DFT (LDA) run on yttrium aluminum oxide YAl3O6 (R3, No. 146), neutral hydrogen at an interstitial site, 40-atom simulation cell, with respect to the elemental phases finished: ΔEf = 3.22 eV
PBE+D3(BJ) run on hafnium platinum selenide HfPtSe4 (C2/m, No. 12) finished: volume = 23.1 A^3/atom